DFT results

Q: What does PBE give for orthorhombic Al4 Bi1 P3 (Amm2)?
A: The bulk modulus is 66 GPa.